## VCeLaN4 (Cmcm, No. 63)
DFT-r2SCAN results
magnitude of the V quadrupole coupling constant: 8.24 MHz
highest V NQR frequency: 1.77 MHz

## Pt2FeTi (I4/mmm, No. 139)
DFT-r2SCAN results
size of the spin moment per titanium atom with spin-orbit interaction included: 0.44 μB
size of the spin moment per iron atom with spin-orbit interaction included: 3.03 μB
size of the spin moment per platinum atom with spin-orbit interaction included: 0.16 μB
total spin moment (SOC included): 2.67 μB per formula unit

## AgLaBaTe3 (P2_1/m, No. 11)
r2SCAN+rVV10 results
elastic stiffness C46: -0.8 GPa

## PtIrRuTa (Pmmm, No. 47)
DFT-r2SCAN results
remark: metallic, and in good metals electrons carry most of the heat
K/G: 1.62
longitudinal elastic wave velocity (vl): 5.58 km/s
shear wave velocity: 3.24 km/s
Debye-averaged speed of sound: 3.60 km/s
Debye characteristic temperature: 436 K
minimum lattice thermal conductivity: 1.1 W m-1 K-1